DFT results

## Cs2HgGeCl6 in No. 225
HSE12 results
cell volume per atom: 30.0 Å^3/atom

## KLiPdCl6 in No. 149, biaxially strained by -2.4% in the (11-20) plane
r²SCAN+D3(BJ) results
calculated band-gap energy: 1.68 eV

## BeAg2SnS4 in No. 121
DFT-r2SCAN results
remark: without LO-TO splitting
highest Γ-point phonon frequency: 540 cm-1

## SrAuZn3 in No. 107
DFT-PBEsol results
DOS within ~0.2 eV of EF: 0.503 states/eV per atom
Hill shear modulus: 19.90 GPa
VRH Young's modulus: 54.22 GPa
stiffness matrix element C11: 88.51 GPa
stiffness matrix element C12: 42.13 GPa
stiffness matrix element C13: 61.21 GPa

## CaZrIr2 in No. 123, biaxially strained by -4.5% in the (001) plane
optB86b-vdW results
remark: doubtful
DOS within ~0.2 eV of EF: 0.370 states/eV per atom
average vF: 7.132 10⁵ m/s

## AlSiTe3 in No. 162
r²SCAN+rVV10 results
cell volume per atom: 29.2 Å^3/atom

## Cr3Ge in No. 223, biaxially strained by -3% in the (001) plane
DFT-r2SCAN results
DOS within ~0.2 eV of EF: 0.696 states/eV per atom
average in-plane stress (tensile positive): -18.53 GPa

## Sr2CuO3 in No. 71, biaxially strained by +2.4% in the (001) plane
SevenNet-0 (machine-learned potential) results
min. optical phonon freq. at Γ (imag. as negative): 100.4 cm-1

## LiMoOsAl in No. 216
WC results
remark: without LO-TO splitting
highest Γ-point phonon frequency: 477 cm-1

## Ca3S2Te in No. 164
WC results
remark: doubtful: it includes the strain energy of another functional's geometry
formation energy per atom: -2.01 eV per atom

## CoAg5 in No. 65
DFT-PBEsol results
remark: not the ground state
transverse elastic wave velocity in the polycrystal: 1.901 km s⁻¹
elastic Debye temperature θD: 254.2 K

## BaCu2P2 in P4/nmm
HISS results
min. optical phonon freq. at Γ (imag. as negative): 84.28 cm-1